Calculated properties

MoP (space group P$\bar{6}$m2), $\mathrm{F_{i}}$ migration | r2SCAN (remark: not checked against measurements) | migration barrier for diffusion in three dimensions (without zero-point energy): 2.64 eV | migration barrier for diffusion in three dimensions (with zero-point energy): 2.61 eV
clean Cu$_2$O(111) surface, I atom (in H2ISi; bonded to Si, and to Cu of the surface) of reacted SiH2I2 (split into H2ISi (on Cu and O) and I (on Cu)), surface coverage 0.81 nm⁻² | HSE06 ΔSCF on r2SCAN+rVV10 geometries (remark: its lab check passed, but had no case like this; another termination may be more stable; the surface is metastable, as it has a lower form; includes a rearrangement of the slab; other products may be lower) | core-level I 3d5/2 binding energy (from the vacuum level of the adsorbate-free surface, calibrated to one measured line): 625.84 eV
Co at the Σ9 (114)[1-10] symmetric tilt grain boundary in fcc Ir, one solute atom per 1.25 nm² | RPBE (remark: only its sign in r2SCAN was checked against measurements; the parted cell's thin grains changed as it relaxed) | Rice-Wang change in the work of separation per solute atom (negative if embrittling) (solute at its most stable site on either fracture surface): -0.21 eV
Si-I, As in an interstitial position, defect charge of +1 | PBEsol (partly with r2SCAN force constants) + T-matrix (remark: not checked against measurements; from a small supercell, whose images affect the defect strongly) | lowest resonant phonon-scattering frequency (sharp or broad, from the scattering phase shifts): 2.5 THz
gaseous S(NHMe)(NEtMe), name: (ethylmethylamido)(methylamido)sulfur | binary-encounter-Bethe (BEB) theory on Hartree-Fock orbitals with an ωB97M-V threshold (remark: not checked against measurements) | electron energy at the peak of the ionization cross section: 74 eV
β-Si$_3$N$_4$(0001) functionalized with 6.0 NH$_2$ and 6.0 NH per nm² and then modified by adding 0.7 HF per nm², recoil ejection of SiF(NH2) from the surface, single-trajectory MD, 13.35 eV recoil of the whole SiF(NH$_2$) group along the outward surface normal, 2 Si-N bonds to the surface, Si 1.57 Å below the highest atom, 1.50 nm² cell, 0 K, departing fragment including ligands taken along by the kicked atoms and excluding any that broke off | r2SCAN molecular dynamics (remark: may be off, as the trajectory didn't conserve energy well) | magnetic moment within the departing fragment's atomic spheres (at 8.34 fs): 0.00 μB | magnetic moment within the departing fragment's atomic spheres (at 17.97 fs): 0.00 μB | magnetic moment within the departing fragment's atomic spheres (at 30.47 fs): 0.00 μB | magnetic moment within the departing fragment's atomic spheres (at 49.58 fs): 0.00 μB | magnetic moment within the departing fragment's atomic spheres (at 79.58 fs): 0.00 μB | magnetic moment within the departing fragment's atomic spheres (at 126.02 fs): 0.00 μB
gas-phase reaction CoCp2 + C6H5OH → Co(OC6H5)Cp + CpH, second reactant: a molecular model of a phenolic hydroxyl; surface modeled: an oxidised carbon mask, or a resist | ωB97X-D3(BJ) | activation entropy at 298 K and 1 bar (from separated reactants, quartet path): -153.3 J/(mol K) | zero-point contribution to the activation enthalpy (from separated reactants, quartet path): -11.5 kJ/mol
α-cristobalite SiO2(101) with 4.9 single silanols per nm², band of the antisymmetric N-C stretch of CH3 bonded to N (3 modes per cell) at the reacting site after the step Zn-O-H* + Hf(NMe2)4 → Zn-O-Hf(NMe2)3* + HNMe2 (earlier: ZnMe2 binds at O-H and loses Me as CH4, then H2O replaces the grafted group's Me with OH, releasing CH4), 1.6 nm² cell | r2SCAN+rVV10 (remark: such values missed their lab check in r2SCAN+rVV10; the product may have lower forms) | harmonic wavenumber of the band's lowest mode: 1147 cm-1 | harmonic wavenumber of the band's highest mode: 1177 cm-1 | harmonic wavenumber (as seen by a field normal to the surface): 1175 cm-1 | harmonic wavenumber (as seen by a field parallel to the surface): 1162 cm-1